[RPBE on rescaled r2SCAN geometries] TiSi (Pnma), free-standing 0.48 nm diameter [001] nanowire, 6 atoms per repeat, as Ti3Si3, 300 K, current along the wire (remark: not checked against measurements; partly reconstructed from the ideal cut; functionals differ widely on its moments; very sensitive to the Fermi level): conductance in the ballistic limit (Fermi energy shifted by -0.2 eV) = 1.65 G₀, conductance in the ballistic limit (Fermi energy shifted by -0.1 eV) = 1.27 G₀, conductance in the ballistic limit (Fermi energy shifted by +0.1 eV) = 1.79 G₀, conductance in the ballistic limit (Fermi energy shifted by +0.2 eV) = 1.91 G₀
[RPBE on rescaled PBEsol geometries] cobalt (P6₃/mmc), suspended 0.58 nm diameter [0001]-oriented nanowire, 10-atom repeat unit, axial transport at 300 K (remark: not checked against measurements; a lower magnetic state may have been missed): conductance in the ballistic limit = 5.12 G₀, ballistic Landauer conductance per cross-sectional area G/A = 1.45 ×10¹⁵ S/m², per-area ballistic conductance ratio (G/A)/(G/A)_bulk = 1.09, σ/σ_bulk in the constant relaxation time approximation with τ = τ_bulk = 1.29, G↑/(G↑ + G↓) in the ballistic limit (↑ = majority spin) = 49 %
[RPBE on rescaled r2SCAN geometries] copper (Fm-3m), suspended 0.63 nm diameter [110]-oriented nanowire, 7-atom repeat unit, axial transport at 300 K (remark: not checked against measurements): conductance in the ballistic limit (Fermi energy shifted by -0.2 eV) = 4.97 G₀, conductance in the ballistic limit (Fermi energy shifted by -0.1 eV) = 5.27 G₀, conductance in the ballistic limit (Fermi energy shifted by +0.1 eV) = 5.99 G₀, conductance in the ballistic limit (Fermi energy shifted by +0.2 eV) = 5.71 G₀
[PBEsol on rescaled r2SCAN geometries] molybdenum (Im-3m), suspended 1.64 nm diameter [111]-oriented nanowire, 37-atom repeat unit, axial transport at 300 K (remark: not checked against measurements; the k-mesh may miscount a channel): conductance in the ballistic limit = 36.8 G₀, ballistic Landauer conductance per cross-sectional area G/A = 1.36 ×10¹⁵ S/m², per-area ballistic conductance ratio (G/A)/(G/A)_bulk = 1.06, σ/σ_bulk in the constant relaxation time approximation with τ = τ_bulk = 0.739
[r2SCAN] WSi2 (I4/mmm), free-standing 0.8 nm diameter [100] nanowire, 12 atoms per repeat, as W4Si8, 300 K, current along the wire (remark: not checked against measurements; very sensitive to the Fermi level): conductance in the ballistic limit (Fermi energy shifted by -0.2 eV) = 4.83 G₀, conductance in the ballistic limit (Fermi energy shifted by -0.1 eV) = 2.21 G₀, conductance in the ballistic limit (Fermi energy shifted by +0.1 eV) = 3.82 G₀, conductance in the ballistic limit (Fermi energy shifted by +0.2 eV) = 2.98 G₀
[r2SCAN] copper dialuminide (I4/mcm), suspended 0.49 nm diameter [110]-oriented nanowire, longitudinal transport at 300 K, one 11-atom Al₇Cu₄ unit per period (remark: not checked against measurements; partly reconstructed from the ideal cut; very sensitive to the Fermi level): conductance in the ballistic limit = 1.29 G₀, ballistic Landauer conductance per cross-sectional area G/A = 0.536 ×10¹⁵ S/m², per-area ballistic conductance ratio (G/A)/(G/A)_bulk = 0.612, σ/σ_bulk in the constant relaxation time approximation with τ = τ_bulk = 0.442
[r2SCAN] TiN (Fm-3m), free-standing 0.48 nm diameter [111] nanowire, 14 atoms per repeat, as Ti7N7, 300 K, current along the wire (remark: not checked against measurements; magnetic here, unlike the bulk, perhaps spuriously; another spin state competes; very sensitive to the Fermi level): conductance in the ballistic limit (Fermi energy shifted by -0.2 eV) = 0.919 G₀, conductance in the ballistic limit (Fermi energy shifted by -0.1 eV) = 0.744 G₀, conductance in the ballistic limit (Fermi energy shifted by +0.1 eV) = 0.940 G₀, conductance in the ballistic limit (Fermi energy shifted by +0.2 eV) = 0.857 G₀
[PBEsol on rescaled r2SCAN geometries] IrAl (Pm-3m), free-standing 1.84 nm diameter [110] nanowire, 84 atoms per repeat, as Al42Ir42, 300 K, current along the wire (remark: not checked against measurements; the k-mesh may miscount a channel): conductance in the ballistic limit = 11.0 G₀, ballistic Landauer conductance per cross-sectional area G/A = 0.322 ×10¹⁵ S/m², per-area ballistic conductance ratio (G/A)/(G/A)_bulk = 1.00, σ/σ_bulk in the constant relaxation time approximation with τ = τ_bulk = 0.444
[r2SCAN] Ag (Fm-3m), free-standing 1.31 nm diameter [111] nanowire, 55 atoms per repeat, 300 K, current along the wire (remark: not checked against measurements; the k-mesh may miscount a channel): conductance in the ballistic limit (Fermi energy shifted by -0.2 eV) = 9.37 G₀, conductance in the ballistic limit (Fermi energy shifted by -0.1 eV) = 8.80 G₀, conductance in the ballistic limit (Fermi energy shifted by +0.1 eV) = 10.3 G₀, conductance in the ballistic limit (Fermi energy shifted by +0.2 eV) = 9.49 G₀
[PBEsol on rescaled r2SCAN geometries] niobium disilicide (P6₂22), suspended 0.84 nm diameter [2-1-10]-oriented nanowire, longitudinal transport at 300 K, one 18-atom Nb₆Si₁₂ unit per period (remark: not checked against measurements; partly reconstructed from the ideal cut): conductance in the ballistic limit = 3.43 G₀, ballistic Landauer conductance per cross-sectional area G/A = 0.488 ×10¹⁵ S/m², per-area ballistic conductance ratio (G/A)/(G/A)_bulk = 1.36, σ/σ_bulk in the constant relaxation time approximation with τ = τ_bulk = 1.45
[RPBE on rescaled r2SCAN geometries] tantalum (Im-3m), suspended 0.57 nm diameter [111]-oriented nanowire, 4-atom repeat unit, axial transport at 300 K (remark: not checked against measurements; partly reconstructed from the ideal cut): conductance in the ballistic limit (Fermi energy shifted by -0.2 eV) = 5.54 G₀, conductance in the ballistic limit (Fermi energy shifted by -0.1 eV) = 4.69 G₀, conductance in the ballistic limit (Fermi energy shifted by +0.1 eV) = 5.30 G₀, conductance in the ballistic limit (Fermi energy shifted by +0.2 eV) = 4.76 G₀
[r2SCAN] ruthenium (P6₃/mmc), suspended 0.64 nm diameter [0001]-oriented nanowire, 10-atom repeat unit, axial transport at 300 K (remark: not checked against measurements; magnetic here, unlike the bulk, perhaps spuriously): conductance in the ballistic limit (Fermi energy shifted by -0.2 eV) = 4.50 G₀, conductance in the ballistic limit (Fermi energy shifted by -0.1 eV) = 2.82 G₀, conductance in the ballistic limit (Fermi energy shifted by +0.1 eV) = 2.70 G₀, conductance in the ballistic limit (Fermi energy shifted by +0.2 eV) = 4.22 G₀
[r2SCAN] nickel monosilicide (Pnma), suspended 0.42 nm diameter [100]-oriented nanowire, longitudinal transport at 300 K, one 6-atom Ni₃Si₃ unit per period (remark: not checked against measurements; partly reconstructed from the ideal cut): conductance in the ballistic limit (Fermi energy shifted by -0.2 eV) = 1.76 G₀, conductance in the ballistic limit (Fermi energy shifted by -0.1 eV) = 0.248 G₀, conductance in the ballistic limit (Fermi energy shifted by +0.1 eV) = 0.523 G₀, conductance in the ballistic limit (Fermi energy shifted by +0.2 eV) = 1.72 G₀
[PBEsol + non-self-consistent spin-orbit coupling on rescaled r2SCAN geometries] RuSi (Pm-3m), free-standing 0.93 nm diameter [100] nanowire, 16 atoms per repeat, as Ru8Si8, 300 K, current along the wire (remark: not checked against measurements; functionals differ widely on its moments; its moments gain little, and may vanish with more k-points): conductance in the ballistic limit = 7.47 G₀, ballistic Landauer conductance per cross-sectional area G/A = 0.854 ×10¹⁵ S/m², per-area ballistic conductance ratio (G/A)/(G/A)_bulk = 1.95, σ/σ_bulk in the constant relaxation time approximation with τ = τ_bulk = 0.805
[PBEsol on rescaled r2SCAN geometries] rhodium silicide (P2₁3), suspended 0.64 nm diameter [111]-oriented nanowire, longitudinal transport at 300 K, one 20-atom Rh₁₀Si₁₀ unit per period (remark: not checked against measurements; gapped, so only thermal carriers conduct and the value is very unsure): conductance in the ballistic limit = 0.348 G₀, ballistic Landauer conductance per cross-sectional area G/A = 0.0854 ×10¹⁵ S/m², per-area ballistic conductance ratio (G/A)/(G/A)_bulk = 0.833, σ/σ_bulk in the constant relaxation time approximation with τ = τ_bulk = 0.423
[r2SCAN on rescaled PBEsol geometries] CoAl (Pm-3m), free-standing 0.84 nm diameter [111] nanowire, 24 atoms per repeat, as Al12Co12, 300 K, current along the wire (remark: not checked against measurements): conductance in the ballistic limit = 3.50 G₀, ballistic Landauer conductance per cross-sectional area G/A = 0.492 ×10¹⁵ S/m², per-area ballistic conductance ratio (G/A)/(G/A)_bulk = 1.30, σ/σ_bulk in the constant relaxation time approximation with τ = τ_bulk = 0.785, G↑/(G↑ + G↓) in the ballistic limit (↑ = majority spin) = 57 %
[r2SCAN] tantalum arsenide (I4₁md), suspended 0.6 nm diameter [110]-oriented nanowire, longitudinal transport at 300 K, one 8-atom Ta₄As₄ unit per period (remark: not checked against measurements; partly reconstructed from the ideal cut): conductance in the ballistic limit = 3.00 G₀, ballistic Landauer conductance per cross-sectional area G/A = 0.814 ×10¹⁵ S/m², per-area ballistic conductance ratio (G/A)/(G/A)_bulk = 18.6, σ/σ_bulk in the constant relaxation time approximation with τ = τ_bulk = 32.8
[PBEsol + non-self-consistent spin-orbit coupling on rescaled r2SCAN geometries] Nb (Im-3m), free-standing 0.79 nm diameter [100] nanowire, 9 atoms per repeat, 300 K, current along the wire (remark: not checked against measurements; functionals differ widely on its moments; the k-mesh may miscount a channel; run without spin, though it may be magnetic): conductance in the ballistic limit (Fermi energy shifted by -0.2 eV) = 13.6 G₀, conductance in the ballistic limit (Fermi energy shifted by -0.1 eV) = 13.8 G₀, conductance in the ballistic limit (Fermi energy shifted by +0.1 eV) = 10.9 G₀, conductance in the ballistic limit (Fermi energy shifted by +0.2 eV) = 7.71 G₀
[RPBE on rescaled r2SCAN geometries] titanium disilicide (Fddd), suspended 0.81 nm diameter [010]-oriented nanowire, a < b < c setting, 30 atoms per wire unit cell, composition Ti₁₀Si₂₀, T = 300 K, transport along the wire axis (remark: not checked against measurements; partly reconstructed from the ideal cut; functionals differ widely on its moments; very sensitive to the Fermi level): conductance in the ballistic limit (Fermi energy shifted by -0.2 eV) = 2.13 G₀, conductance in the ballistic limit (Fermi energy shifted by -0.1 eV) = 2.22 G₀, conductance in the ballistic limit (Fermi energy shifted by +0.1 eV) = 2.51 G₀, conductance in the ballistic limit (Fermi energy shifted by +0.2 eV) = 2.58 G₀
[PBEsol + non-self-consistent spin-orbit coupling on rescaled r2SCAN geometries] platinum silicide (Pnma), suspended 1.03 nm diameter [010]-oriented nanowire, longitudinal transport at 300 K, one 20-atom Pt₁₀Si₁₀ unit per period (remark: not checked against measurements): conductance in the ballistic limit (Fermi energy shifted by -0.2 eV) = 5.03 G₀, conductance in the ballistic limit (Fermi energy shifted by -0.1 eV) = 5.11 G₀, conductance in the ballistic limit (Fermi energy shifted by +0.1 eV) = 5.85 G₀, conductance in the ballistic limit (Fermi energy shifted by +0.2 eV) = 5.17 G₀
[PBEsol + non-self-consistent spin-orbit coupling on rescaled r2SCAN geometries] trimolybdenum silicide (Pm-3n), suspended 0.42 nm diameter [111]-oriented nanowire, longitudinal transport at 300 K, one 8-atom Mo₆Si₂ unit per period (remark: not checked against measurements; partly reconstructed from the ideal cut): conductance in the ballistic limit (Fermi energy shifted by -0.2 eV) = 0.128 G₀, conductance in the ballistic limit (Fermi energy shifted by -0.1 eV) = 0.0030 G₀, conductance in the ballistic limit (Fermi energy shifted by +0.1 eV) = 0.0054 G₀, conductance in the ballistic limit (Fermi energy shifted by +0.2 eV) = 0.207 G₀